1. Sn at the Σ11 (113)[1-10] symmetric tilt grain boundary in bcc Mo, 1.01 solute atoms per nm²: DFT (PBEsol) (remark: the same calculation in r2SCAN missed its lab check) energy change on moving the solute from its most stable bulk Mo site to the most stable segregation site (negative if bound) -1.27 eV